Q: What does DFT (LDA) give for D1a WNi4 (-1.2% strain applied along the [110] axis)?
A: The DOS within ~0.2 eV of EF is 0.930 states/eV per atom.

Q: What does DFT-PBEsol give for Fe2NiPt [P4/mmm, #123]?
A: The DOS within ~0.2 eV of EF is 0.705 states/eV per atom, the average vF is 4.251 10⁵ m/s, the electron spin polarization in an energy window around EF is -25.30 %, the Hill-averaged shear modulus GH is 103.9 GPa, the VRH Young's modulus is 268.7 GPa and the elastic constant C11 is 289.8 GPa.

Q: What does BEEF-vdW give for In3GaAs4 [I4/mmm, #139] (biaxially strained by +0.8% in the (001) plane)?
A: The DOS within ~0.2 eV of EF is 0.576 states/eV per atom.

Task: estimate the r²SCAN-L result for Nb2WS4Te2 [P3m1, #156].
Answer: DOS within ~0.2 eV of EF 0.861 states/eV per atom

Task: estimate the DFT-PBEsol result for Heusler TiRu2Si.
Answer: DOS within ~0.2 eV of EF 0.035 states/eV per atom

Task: estimate the optB88-vdW result for InAuAs2 [C2/m, #12].
Answer: DOS within ~0.2 eV of EF 0.248 states/eV per atom and average vF 8.649 10⁵ m/s

Task: estimate the DFT-PBEsol result for Sr2Pd4As3Pb [P-4m2] (-1.5% biaxial strain in the (110) plane).
Answer: DOS within ~0.2 eV of EF 0.542 states/eV per atom and mean in-plane stress σ∥ (positive = tensile) -1.714 GPa

Task: estimate the DFT-r2SCAN result for Ta4B3P [R-3m] (on the lattice of Ta4C3P).
Answer: DOS within ~0.2 eV of EF 0.339 states/eV per atom

Q: What does DFT-r2SCAN give for Si4CSn3 [Pmm2, #25] (+2% equibiaxial strain in (001), other strain components zero)?
A: The DOS within ~0.2 eV of EF is 0.112 states/eV per atom, the strain energy per atom is 8.543 meV per atom and the mean in-plane stress σ∥ (positive = tensile) is 3.048 GPa.

Q: What does DFT-PBEsol give for Fe2AgIn3 [P4/mmm]?
A: The DOS within ~0.2 eV of EF is 0.932 states/eV per atom, the electron spin polarization in an energy window around EF is -66.91 % and the maximum site-projected spin moment is 2.171 μ_B.

Task: estimate the DFT-PBEsol result for Ta4MoIr3 [I4/mmm, #139].
Answer: DOS within ~0.2 eV of EF 0.911 states/eV per atom

Q: What does TASK give for WTi2Al3 [Amm2, #38] (fixed WTi2Si3 cell)?
A: The DOS within ~0.2 eV of EF is 0.657 states/eV per atom.